MgHfAs2(11-20) slab (R-3m, no. 166), film 5.7 angstroms in thickness by hybrid DFT (HSE06) → theoretical E_g 0.00 eV
AuCuIn(1 0 0) slab (I4mm, no. 107), film 8.5 angstroms in thickness by hybrid DFT (HSE06) → theoretical E_g 0.00 eV